Computed values

According to r²SCAN, the (100) facet of cadmium diarsenide in Pna2$_{1}$ (10.3 Å thin film) has a mean distance to the nearest neighbour of 2.482 Å, a distance between the film's outermost nuclei of 8.253 Å and a shortest distance between two atoms of 2.406 Å.

At the r²SCAN level, the (001) facet of SnZnY$_{2}$ in P2$_{1}$/m (7.9 Å thin film) shows a mean distance to the nearest neighbour of 2.863 Å, a distance between the film's outermost nuclei of 6.103 Å and a shortest distance between two atoms of 2.745 Å.